First-principles data

* bare amorphous Al2O3, reaction Al* + 3 HCl(g) + 2 NH3(g) → Al vacancy holding 3 H + AlCl3(NH3)2(g) at a top Al atom (originally bonded to 3 O), 1.11 nm² cell: HSE06-D3(BJ)//r2SCAN+rVV10 (remark: not checked against measurements; one patch of a glass that a learned potential made) net reaction energy per atom removed -4.66 eV
* HfF$_{4}$(100) plus one HfF$_{4}$ unit, reaction Hf* + 4 F* + 2 Al(CH3)3(g) → HfF2(CH3)2(g) + 2 AlF(CH3)2(g) at the added Hf atom (originally bonded to 6 F), 1.52 nm² cell: r2SCAN+rVV10 (remark: this method missed its lab check on which materials etch) net reaction energy per atom removed 2.48 eV
* fluorinated (-111) surface of monoclinic HfO$_{2}$ with 18.3 F atoms per nm², reaction Hf* + 4 F* + 2 Zn(C2H5)2(g) → Hf vacancy + HfF2(C2H5)2(g) + 2 ZnF(C2H5)(g) at a top Hf atom (originally bonded to already come out onto the surface, 6.3 Å from its site, and has 6 F), in a rebuilt form of the surface, 1.31 nm² cell: HSE06-D3(BJ)//r2SCAN+rVV10 (remark: r2SCAN+rVV10 missed its lab check on which materials etch; the surface has many rebuilt forms, and lower ones may exist; the surface is metastable, as it has a lower form) net reaction energy per atom removed 4.83 eV
* non-crystalline HfO$_{2}$ with 6.7 F atoms per square nanometre, reaction Hf* + 4 F* + 4 HCOOH(g) → Hf vacancy + Hf(HCOO)4(g) + 4 HF(g) at a top Hf atom (originally bonded to 5 F and 1 O), 1.19 nm² cell: ωB97M-V//r2SCAN+rVV10 (remark: r2SCAN+rVV10 missed its lab check on which materials etch; one patch of a glass that a learned potential made; the surface is metastable, as it has a lower form) net reaction energy per atom removed 4.97 eV
* non-crystalline AlF$_{3}$, reaction Al* + 3 F* + 2 Hacac(g) → Al vacancy + AlF(acac)2(g) + 2 HF(g) at a top Al atom (originally bonded to 5 F), 1.39 nm² cell: HSE06-D3(BJ)//r2SCAN+rVV10 (remark: r2SCAN+rVV10 missed its lab check on which materials etch; one site of one small amorphous model) net reaction energy per atom removed 2.83 eV
* MgCl$_{2}$(10-14) slab, reaction Mg* + 2 Cl* + 2 CH4(g) → Mg vacancy + Mg(CH3)2(g) + 2 HCl(g) at a top Mg atom (originally bonded to 5 Cl), 1.56 nm² cell: RPBE//r2SCAN+rVV10 (remark: r2SCAN+rVV10 missed its lab check on which materials etch) net reaction energy per atom removed 6.37 eV
* HfF$_{4}$(100) slab, reaction Hf* + 4 F* + 2 CH3SH(g) → Hf vacancy + HfF2(SCH3)2(g) + 2 HF(g) at a top Hf atom (originally bonded to 6 F), 1.52 nm² cell: rev-vdW-DF2//r2SCAN+rVV10 (remark: r2SCAN+rVV10 missed its lab check on which materials etch) net reaction energy per atom removed 4.53 eV
* NiCl$_{2}$(10-14) plus one NiCl$_{2}$ unit, reaction Ni* + 2 Cl* + 2 CO(g) → NiCl2(CO)2(g) at the added Ni atom (originally bonded to 4 Cl), 1.44 nm² cell: r2SCAN+rVV10 (remark: not checked against measurements) net reaction energy per atom removed -0.56 eV
* CoCl$_{2}$(10-14) slab, reaction Co* + 2 Cl* + H(Me2amd)(g) → Co vacancy + CoCl(Me2amd)(g) + HCl(g) (Me2amd = N,N'-dimethylacetamidinate) at a top Co atom (originally bonded to 5 Cl), 1.49 nm² cell: HSE06-D3(BJ)//r2SCAN+rVV10 (remark: r2SCAN+rVV10 missed its lab check on which materials etch) net reaction energy per atom removed 3.14 eV
* fluorinated wurtzite ZnO (10-10) surface with an F coverage of 11.9 nm⁻², reaction Zn* + 2 F* + 2 CH4(g) → Zn vacancy + Zn(CH3)2(g) + 2 HF(g) at a top Zn atom (originally bonded to 4 F and 1 O), 1.34 nm² cell: rev-vdW-DF2//r2SCAN+rVV10 (remark: r2SCAN+rVV10 missed its lab check on which materials etch; the surface is metastable, as it has a lower form) net reaction energy per atom removed 3.90 eV
* β-ZrF4(100), reaction Zr* + 4 F* + Zn(C2H5)2(g) → Zr vacancy + ZrF3(C2H5)(g) + ZnF(C2H5)(g) at a top Zr atom (originally bonded to 6 F), 1.54 nm² cell: r2SCAN+rVV10 (remark: this method missed its lab check on which materials etch) net reaction energy per atom removed 4.57 eV
* LaF$_{3}$(0001) slab, reaction La* + 3 F* + SiI4(g) → La vacancy + LaF2I(g) + SiFI3(g) at a top La atom (originally bonded to 9 F), 1.33 nm² cell: ωB97M-V//r2SCAN+rVV10 (remark: r2SCAN+rVV10 missed its lab check on which materials etch) net reaction energy per atom removed 5.89 eV
* bulk ScF3 (space group Pm-3m), etch reaction ScF3(s) + 3 CH4(g) → Sc(CH3)3(g) + 3 HF(g): HSE06-D3(BJ)//r2SCAN+rVV10 (remark: only r2SCAN+rVV10 has a lab check's verdict) net reaction energy per atom removed 11.48 eV
* InF3(01-12), reaction In* + 3 F* + PMe3(g) → In vacancy + InF3(PMe3)(g) at a top In atom (originally bonded to 6 F), 1.17 nm² cell: HSE06-D3(BJ)//r2SCAN+rVV10 (remark: not checked against measurements) net reaction energy per atom removed 3.14 eV
* fluorinated β-Ga$_{2}$O$_{3}$(010) with 11.6×10¹⁴ F/cm², reaction Ga* + 3 F* + 3 HCl(g) → Ga vacancy + GaCl3(g) + 3 HF(g) at a top Ga atom (originally bonded to 3 F and 2 O), 1.37 nm² cell: HSE06-D3(BJ)//r2SCAN+rVV10 (remark: r2SCAN+rVV10 missed its lab check on which materials etch; the surface is metastable, as it has a lower form) net reaction energy per atom removed 3.01 eV
* GaF$_{3}$(01-12) plus one GaF$_{3}$ unit, reaction Ga* + 3 F* + 3 Sn(acac)2(g) → Ga(acac)3(g) + 3 SnF(acac)(g) at the added Ga atom (originally bonded to 6 F), 2.01 nm² cell: ωB97M-V//r2SCAN+rVV10 (remark: r2SCAN+rVV10 missed its lab check on which materials etch) net reaction energy per atom removed 0.98 eV